dual cation-doped m-Hf₀.₅Zr₀.₅O₂ (P21/c) with Gd on 12.5% and Ce on 6.25% of cation sites and charge-compensating vacancies on 3.12% of O sites, unstressed, disorder represented by a single Hf₁₃Zr₁₃Gd₄Ce₂O₆₂ quasirandom cell / r²SCAN+rVV10 (remark: not checked against measurements) / arithmetic mean of the Voigt and Reuss bulk moduli 190 GPa / polycrystalline shear modulus in the Hill approximation 81 GPa
Hf₀.₂₅Zr₀.₇₅O₂:Gd (12.5 cat%) in the monoclinic P21/c phase with compensating V_O on 3.12% of sites, unstressed, disorder represented by a single Zr₂₁Hf₇Gd₄O₆₂ quasirandom cell / r²SCAN+rVV10 (remark: not checked against measurements) / arithmetic mean of the Voigt and Reuss bulk moduli 180 GPa / polycrystalline shear modulus in the Hill approximation 86 GPa
monoclinic (P21/c) HfO2 with Zn on 9.38% of the cation sites and compensating vacancies on 4.69% of the O sites, stress-free, one quasi-random Hf29Zn3O61 cell / r²SCAN+rVV10 (remark: not checked against measurements) / arithmetic mean of the Voigt and Reuss bulk moduli 201 GPa / polycrystalline shear modulus in the Hill approximation 89 GPa
polar orthorhombic (Pca21) HfO2 with Y on 6.25% of the cation sites, Si on 3.12% of the cation sites and compensating vacancies on 1.56% of the O sites, stress-free, one quasi-random Hf29Y2SiO63 cell / HSE (remark: not checked against measurements) / arithmetic mean of the Voigt and Reuss bulk moduli 200 GPa / polycrystalline shear modulus in the Hill approximation 100 GPa
Pca21-phase ZrO₂ doped with 6.25% Y and 3.12% Ti (cation-site basis) and containing 1.56% compensating O vacancies (O-site basis), unstressed, disorder represented by a single Zr₂₉Y₂TiO₆₃ quasirandom cell / r²SCAN (remark: not checked against measurements; uncertain, as one strain is very soft) / arithmetic mean of the Voigt and Reuss bulk moduli 188 GPa / polycrystalline shear modulus in the Hill approximation 94 GPa
HfO₂ (polar orthorhombic Pca2₁) doped with Sc on 6.25% of the cation sublattice and charge-balanced by vacancies on 1.56% of O sites, unstressed, disorder represented by a single Hf₃₀Sc₂O₆₃ quasirandom cell / DFT-LDA (remark: not checked against measurements) / arithmetic mean of the Voigt and Reuss bulk moduli 234 GPa / polycrystalline shear modulus in the Hill approximation 113 GPa
polar orthorhombic (Pca21) Hf0.5Zr0.5O2 with Ti on 18.8% of the cation sites, stress-free, one quasi-random Hf13Zr13Ti6O64 cell / r²SCAN+rVV10 (remark: not checked against measurements; uncertain, as one strain is very soft) / arithmetic mean of the Voigt and Reuss bulk moduli 136 GPa / polycrystalline shear modulus in the Hill approximation 96 GPa
tetragonal (P42/nmc) ZrO2 with Ga on 6.25% of the cation sites, Sc on 6.25% of the cation sites and compensating vacancies on 3.12% of the O sites, stress-free, one quasi-random Zr28Ga2Sc2O62 cell / r²SCAN+rVV10 (remark: not checked against measurements) / arithmetic mean of the Voigt and Reuss bulk moduli 206 GPa / polycrystalline shear modulus in the Hill approximation 71 GPa
polar orthorhombic (Pca21) Hf0.5Zr0.5O2 with Nd on 18.8% of the cation sites and compensating vacancies on 4.69% of the O sites, stress-free, one quasi-random Hf13Zr13Nd6O61 cell / r²SCAN (remark: not checked against measurements; the polar phase is strongly distorted) / arithmetic mean of the Voigt and Reuss bulk moduli 190 GPa / polycrystalline shear modulus in the Hill approximation 84 GPa
polar orthorhombic HfO₂ (space group Pca2_1) with 6.25% of the cations replaced by Sc and 6.25% by Nb, unstressed, disorder represented by a single Hf₂₈Sc₂Nb₂O₆₄ quasirandom cell / DFT-LDA (remark: not checked against measurements) / arithmetic mean of the Voigt and Reuss bulk moduli 233 GPa / polycrystalline shear modulus in the Hill approximation 118 GPa
HfO₂ (polar orthorhombic Pca2₁) doped with Cd on 6.25% of the cation sublattice and charge-balanced by vacancies on 3.12% of O sites, unstressed, disorder represented by a single Hf₃₀Cd₂O₆₂ quasirandom cell / DFT-LDA (remark: not checked against measurements) / arithmetic mean of the Voigt and Reuss bulk moduli 223 GPa / polycrystalline shear modulus in the Hill approximation 104 GPa
ZrO₂ (polar orthorhombic Pca2₁) doped with Cr on 6.25% of the cation sublattice and charge-balanced by vacancies on 1.56% of O sites, unstressed, disorder represented by a single Zr₃₀Cr₂O₆₃ quasirandom cell / HSE (remark: not checked against measurements) / arithmetic mean of the Voigt and Reuss bulk moduli 192 GPa / polycrystalline shear modulus in the Hill approximation 97 GPa
polar orthorhombic (Pca21) Hf0.5Zr0.5O2 with Bi on 18.8% of the cation sites and compensating vacancies on 4.69% of the O sites, stress-free, one quasi-random Hf13Zr13Bi6O61 cell / r²SCAN+rVV10 (remark: not checked against measurements; uncertain, as one strain is very soft) / arithmetic mean of the Voigt and Reuss bulk moduli 187 GPa / polycrystalline shear modulus in the Hill approximation 73 GPa
polar orthorhombic (Pca21) Hf0.5Zr0.5O2 with Sc on 6.25% of the cation sites and compensating vacancies on 1.56% of the O sites, stress-free, one quasi-random Hf15Zr15Sc2O63 cell / r²SCAN+rVV10 (remark: not checked against measurements) / arithmetic mean of the Voigt and Reuss bulk moduli 218 GPa / polycrystalline shear modulus in the Hill approximation 108 GPa
polar orthorhombic (Pca21) ZrO2 with Al on 6.25% of the cation sites, Ga on 6.25% of the cation sites and compensating vacancies on 3.12% of the O sites, stress-free, one quasi-random Zr28Al2Ga2O62 cell / DFT-LDA (remark: not checked against measurements; the polar phase is strongly distorted) / arithmetic mean of the Voigt and Reuss bulk moduli 196 GPa / polycrystalline shear modulus in the Hill approximation 70 GPa
polar orthorhombic Hf₀.₅Zr₀.₅O₂ (space group Pca2_1) with 12.5% of the cations replaced by Al and 12.5% by Ta, unstressed, disorder represented by a single Hf₁₂Zr₁₂Al₄Ta₄O₆₄ quasirandom cell / r²SCAN+rVV10 (remark: not checked against measurements; uncertain, as one strain is very soft) / arithmetic mean of the Voigt and Reuss bulk moduli 149 GPa / polycrystalline shear modulus in the Hill approximation 87 GPa